AgRbC2 [P42/mmc, #131], on the lattice of CsAgC2
functional: PET-OMAD-S (machine-learned potential)
modulus of rigidity (Hill average): 10.18 GPa
isotropic Young's modulus in the Voigt–Reuss–Hill (VRH) scheme: 26.49 GPa
c11: 137.6 GPa
c12: 2.61 GPa
c13: 3.86 GPa
c33: 11.14 GPa

Co4TaSi5 [P4/mmm, #123], on the lattice of TaCo4Al5
functional: PET-OMat-S (machine-learned potential)
modulus of rigidity (Hill average): 24.10 GPa
isotropic Young's modulus in the Voigt–Reuss–Hill (VRH) scheme: 68.37 GPa
c11: 180.0 GPa
c12: 115.4 GPa
c13: 130.0 GPa
c33: 148.9 GPa

RhZnSi2 [Pmmn, #59]
functional: PET-OMat-S (machine-learned potential)
modulus of rigidity (Hill average): 23.40 GPa
isotropic Young's modulus in the Voigt–Reuss–Hill (VRH) scheme: 66.10 GPa
Hill-averaged Poisson ratio: 0.412
longitudinal sound velocity vl (polycrystalline): 4.991 km s⁻¹
vt (polycrystal): 1.927 km s⁻¹
ΘD (elastic): 265.1 K

ordered GeS0.25Se0.25Te0.5 [Cmmm, #65]
functional: PET-OMAD-S (machine-learned potential)
modulus of rigidity (Hill average): 30.33 GPa
isotropic Young's modulus in the Voigt–Reuss–Hill (VRH) scheme: 77.90 GPa
Hill-averaged Poisson ratio: 0.284
longitudinal sound velocity vl (polycrystalline): 4.136 km s⁻¹
vt (polycrystal): 2.271 km s⁻¹
ΘD (elastic): 264.4 K

SiSeS [P-4m2, #115]
functional: r2SCAN+D3(BJ)
modulus of rigidity (Hill average): 20.07 GPa
isotropic Young's modulus in the Voigt–Reuss–Hill (VRH) scheme: 50.51 GPa
c11: 171.4 GPa
c12: -6.57 GPa
c13: 10.33 GPa

Co2Ag2CuNi [C2/m]
functional: PET-OMat-S (machine-learned potential)
modulus of rigidity (Hill average): 46.09 GPa
isotropic Young's modulus in the Voigt–Reuss–Hill (VRH) scheme: 124.0 GPa
Hill-averaged Poisson ratio: 0.345
longitudinal sound velocity vl (polycrystalline): 4.541 km s⁻¹
vt (polycrystal): 2.209 km s⁻¹
ΘD (elastic): 311.4 K

caesium lead triiodide (CsPbI3) [Cmcm, #63]
functional: PBEsol
modulus of rigidity (Hill average): 6.41 GPa
isotropic Young's modulus in the Voigt–Reuss–Hill (VRH) scheme: 16.84 GPa
energy relative to the Pnma phase: 13.07 meV/atom
Hill-averaged Poisson ratio: 0.313
longitudinal sound velocity vl (polycrystalline): 2.090 km s⁻¹

Mg2Pt3Si [R-3m]
functional: PET-OMat-S (machine-learned potential)
modulus of rigidity (Hill average): 68.80 GPa
isotropic Young's modulus in the Voigt–Reuss–Hill (VRH) scheme: 178.7 GPa
c11: 263.4 GPa
c12: 83.46 GPa
c13: 90.26 GPa
c33: 275.7 GPa